Simulation summary

Calculations on HfLi$_{2}$N$_{2}$ in P$\bar{3}$m1 with DFT-HSE06 yield a calculated band gap of 2.94 eV.
With optB86b-vdW, we obtain for Bi2ZnO4 in Cmmm a calculated band gap of 0.00 eV.
Calculations on SnLaF$_{7}$ in Pmmn with r²SCAN+rVV10 yield a calculated band gap of 5.53 eV.
Calculations on Li8Sb2O8(O2) in P-1 with DFT-r2SCAN yield a calculated band gap of 3.68 eV.
With DFT-HSE06, we obtain for MoCaN$_{2}$ in P6$_{3}$/mmc a calculated band gap of 0.47 eV.
With HSEsol, we obtain for Sn$_{3}$Li$_{4}$Se$_{5}$ in R$\bar{3}$m a calculated band gap of 0.52 eV.
Calculations on TlAtF$_{6}$ in Cmme with DFT-r2SCAN yield a calculated band gap of 3.81 eV.
Calculations on Cu$_{2}$CaO$_{2}$ in I4$_{1}$/amd with DFT-PBE yield a calculated band gap of 1.56 eV.